DFT results

Task: estimate the r2SCAN+rVV10 result for the Mo monomer on Al(111) with a quarter of the first-layer atoms replaced by Pt (remark: the adatom is metastable, as it's lower once it enters or rearranges the surface; the added element's arrangement is assumed).
Answer: d_min(adatom–Al) at the lowest-energy adsorption site 2.55 Å, height above the topmost atom of the clean surface at the most stable adsorption site 2.03 Å and unsigned Hirshfeld spin moment of the adatom in its ground-state adsorption site 3.10 μB